DFT results

Calculations on the nearest metal to an H on metal at an O vacancy holding one H (charge +1) in a-In-Ga-O (cation ratio In:Ga = 3:1) with LAK ΔSCF on r2SCAN geometries (remark: not checked against measurements; a learned potential made the glass) yield a 1-standard-deviation spread of the Ga 2p XPS chemical shift over the 7 sites at which that atom is gallium of 0.21 eV. Calculations on the nearest metal to an H on metal at an O vacancy holding one H (charge -1; with two electrons trapped on metals) in a-In-Ga-O (cation ratio In:Ga = 1:2) with r2SCAN ΔSCF (remark: not checked against measurements; a learned potential made the glass; some sites may ionize in a larger cell; most sites are probably less stable than at charge +1) yield a 1-standard-deviation spread of the Ga 2p XPS chemical shift over the 4 sites at which that atom is gallium of 0.32 eV. With HSE06 ΔSCF on r2SCAN geometries, we obtain for the nearest metal to an H on metal at an O vacancy holding one H (charge +1) in low-density amorphous InGaZnO<sub>4</sub> (5.24 g/cm³) (remark: not checked against measurements; a learned potential made the glass; some sites aren't minima in HSE06; some sites include a lasting rearrangement of the glass) a 1-standard-deviation spread of the Ga 2p XPS chemical shift over the 13 sites at which that atom is gallium of 0.25 eV and a 1-standard-deviation spread of the Zn 2p XPS chemical shift over the 7 sites at which that atom is zinc of 0.30 eV. With r2SCAN ΔSCF, we obtain for the nearest metal to an H on metal at interstitial H (charge -1) in amorphous indium gallium zinc oxide with an atomic ratio of In:Ga:Zn = 1:1:4 (remark: not checked against measurements; a learned potential made the glass; some sites include a lasting rearrangement of the glass; most sites probably have a lower form) a 1-standard-deviation spread of the Ga 2p XPS chemical shift over the 4 sites at which that atom is gallium of 0.33 eV and a 1-standard-deviation spread of the Zn 2p XPS chemical shift over the 10 sites at which that atom is zinc of 0.15 eV. Calculations on the nearest metal to an H on metal at interstitial H (charge -1) in amorphous indium gallium zinc oxide with an atomic ratio of In:Ga:Zn = 1:3:6 with HSE06 ΔSCF on r2SCAN geometries (remark: not checked against measurements; a learned potential made the glass; some sites include a lasting rearrangement of the glass; most sites probably have a lower form) yield a 1-standard-deviation spread of the Ga 2p XPS chemical shift over the 7 sites at which that atom is gallium of 0.26 eV and a 1-standard-deviation spread of the Zn 2p XPS chemical shift over the 9 sites at which that atom is zinc of 0.28 eV. Calculations on the metal atom (of those within 4 Å) whose 1s level changes most at interstitial H (charge +1) in a-In-Ga-O (cation ratio In:Ga = 1:1) with HSE06 ΔSCF on r2SCAN geometries (remark: not checked against measurements; a learned potential made the glass; some sites include a lasting rearrangement of the glass) yield a 1-standard-deviation spread of the Ga 2p XPS chemical shift over the 6 sites at which that atom is gallium of 0.31 eV and a 1-standard-deviation spread of the In 3d XPS chemical shift over the 10 sites at which that atom is indium of 0.25 eV. Calculations on the metal atom (of those within 4 Å) whose 1s level changes most at interstitial H (charge +1) in amorphous indium gallium zinc oxide with an atomic ratio of In:Ga:Zn = 2:2:1 with r2SCAN ΔSCF (remark: not checked against measurements; a learned potential made the glass; some sites include a lasting rearrangement of the glass) yield a 1-standard-deviation spread of the Ga 2p XPS chemical shift over the 11 sites at which that atom is gallium of 0.30 eV, a 1-standard-deviation spread of the In 3d XPS chemical shift over the 11 sites at which that atom is indium of 0.30 eV and a 1-standard-deviation spread of the Zn 2p XPS chemical shift over the 10 sites at which that atom is zinc of 0.30 eV. With HSE06 ΔSCF on r2SCAN geometries, we obtain for the metal atom (of those within 4 Å) whose 1s level changes most at an O vacancy (charge +2) in amorphous indium gallium zinc oxide with an atomic ratio of In:Ga:Zn = 1:1:2 (remark: not checked against measurements; a learned potential made the glass; some sites aren't minima in HSE06; most sites include a lasting rearrangement of the glass) a 1-standard-deviation spread of the Ga 2p XPS chemical shift over the 4 sites at which that atom is gallium of 0.39 eV. Calculations on the nearest metal to an H on metal at interstitial H (charge -1) in glassy Ga<sub>2</sub>O<sub>3</sub> with HSE06 ΔSCF on r2SCAN geometries (remark: not checked against measurements; a learned potential made the glass; some sites aren't minima in HSE06; some sites include a lasting rearrangement of the glass; most sites probably have a lower form) yield a 1-standard-deviation spread of the Ga 2p XPS chemical shift over the 16 sites at which that atom is gallium of 0.28 eV. Calculations on a metal with a share of the trapped electrons at interstitial H (charge -1; with two electrons trapped on metals) in amorphous indium gallium zinc oxide with an atomic ratio of In:Ga:Zn = 2:3:1 with LAK ΔSCF on r2SCAN geometries (remark: not checked against measurements; a learned potential made the glass; some sites may ionize in a larger cell; some sites include a lasting rearrangement of the glass; most sites are probably less stable than at charge +1) yield a 1-standard-deviation spread of the Ga 2p XPS chemical shift over the 7 sites at which that atom is gallium of 0.22 eV. With r2SCAN ΔSCF, we obtain for a metal with a share of the trapped electrons at an O vacancy holding one H (charge -1; with two electrons trapped on metals) in a-In-Ga-O (cation ratio In:Ga = 1:5) (remark: not checked against measurements; a learned potential made the glass; some sites include a lasting rearrangement of the glass; most sites are probably less stable than at charge +1) a 1-standard-deviation spread of the Ga 2p XPS chemical shift over the 7 sites at which that atom is gallium of 0.17 eV. With HSE06 ΔSCF on r2SCAN geometries, we obtain for a metal with a share of the trapped electrons at interstitial H (charge -1; with two electrons trapped on metals) in a-Ga-Zn-O (cation ratio Ga:Zn = 1:1) (remark: not checked against measurements; a learned potential made the glass; some sites may ionize in a larger cell; most sites include a lasting rearrangement of the glass; most sites are probably less stable than at charge +1) a 1-standard-deviation spread of the Ga 2p XPS chemical shift over the 6 sites at which that atom is gallium of 0.34 eV and a 1-standard-deviation spread of the Zn 2p XPS chemical shift over the 10 sites at which that atom is zinc of 0.45 eV.